Computed values

1. hydroxylated α-Al₂O₃(0001) surface with 15.3 bridging OH groups per nm², Zr atom (in C9H24N3Zr; bonded to 3 N, and to 3 O of the surface) of the adsorbed product of the step O-H* + Zr(NEtMe)4 → O-Zr(NEtMe)3* + HNEtMe, surface coverage 0.73 nm⁻²: r2SCAN+rVV10 (remark: the product may have lower forms) shortest Zr–N bond length 2.09 Å, max. Zr-N bond distance 2.13 Å, shortest Zr–O bond length to the surface 2.07 Å, d_max(Zr–O) to the surface 2.45 Å, height along the surface normal, measured from the adsorbate-free slab's topmost heavy atom 1.8 Å